{"formula": "orthorhombic Th3Si2S (105)", "sg": "Immm", "xc": "DFT-r2SCAN", "surface energy per unit area [J/m2]": 1.11}
{"formula": "orthorhombic Er3O2F5 (010)", "sg": "Pnma", "xc": "r²SCAN+rVV10", "surface energy per unit area [J/m2]": 0.89}